Computed values

[r2SCAN meta-GGA] NaBaScSi2O7 (P21/m): E_f = -3.20 eV per atom
[DFT (PBEsol)] Sm2CN2O2 (P-3m1): E_f = -1.92 eV per atom